Calculations on NaSrBi6 [Fm-3m] with r2SCAN+rVV10 yield a density ρ of 9.24 g/cm³, a ΔE vs. competing phases of 58 meV/atom, a crystal binding energy relative to isolated atoms of 2.61 eV/atom and a total DOS at the Fermi energy of 0.52 per eV per atom.
Calculations on Li5CuO4 [C2/m] with r2SCAN yield an enthalpy of formation of -1.7 eV/atom.
Calculations on KMoO<sub>3</sub> [Cmcm] with r2SCAN yield a shear modulus μ of 57 GPa and an elastic modulus of 145 GPa.
With r2SCAN+rVV10, we obtain for the (110) surface of ZnGaGeN3 [Cc] (remark: may be polar) a surface energy of 2.1 J/m^2.
With r2SCAN, we obtain for VMo<sub>2</sub>B<sub>4</sub> [Immm] a mean atomic volume of 9 Å³ per atom.
With PBEsol, we obtain for Fe12Co9Ge2C6 [Fm-3m] a mean atomic volume of 9 Å³ per atom.
With r2SCAN, we obtain for beta-VO(PO<sub>4</sub>) a shear modulus μ of 38 GPa and an elastic modulus of 90 GPa.
Calculations on TiRh<sub>4</sub>SnBi<sub>2</sub> [I4/mmm] with r2SCAN yield a density ρ of 11.56 g/cm³, a ΔE vs. competing phases of 216 meV/atom, a crystal binding energy relative to isolated atoms of 4.61 eV/atom and a total DOS at the Fermi energy of 0.53 per eV per atom.
With HSE06, we obtain for UN [R-3m] a theoretical bandgap energy of 0.0 eV. Experiment gives UN (Fm-3m) a band gap of 0 eV (a metal, no gap).
With r2SCAN, we obtain for KHfTi2N4 [R3m] a mean atomic volume of 12 Å³ per atom.
Calculations on cubic BaZrO<sub>3</sub> [Pm-3m] with r2SCAN yield a density ρ of 6.17 g/cm³, a ΔE vs. competing phases of -52 meV/atom and a crystal binding energy relative to isolated atoms of 6.83 eV/atom. As measured, BaZrO3 (Pm-3m) has a density of 6.26 g/cm³ (cubic, theoretical density).
Calculations on Sn2SbTe [R3m] with r2SCAN+rVV10 yield a net magnetization of 0.0 Bohr magnetons per atom.